crystal  space group  theory  hole conductivity effective mass (directional harmonic mean) [m0]  enthalpy of mixing ΔH$_{mix}$ from the Cmmm end members GeSiO$_4$ and GeSnO$_4$ [meV atom⁻¹]  Γ-point frequency of the computational cell's topmost phonon branch [cm-1]
Ge$_2$SnSiO$_8$  Immm, no. 71  PBEsol  1.320  33.20  820.0